DFT results

crystal	system	theory	remark	²⁷Al isotropic hyperfine coupling constant [MHz]	²⁷Al anisotropic hyperfine constant b (A∥ = a + 2b) [MHz]
aluminum nitride	N self-interstitial complexed with substitutional B on the Al site, charge +2, spin 1/2, about Cs symmetry, nucleus: Al with 4 N at 1.85 to 2.09 Å, 2.98 Å from the atom with the most spin, mean of 2 alike	PBEsol on HSE06 geometries	the isotropic part lacks core polarization	33.6	4.51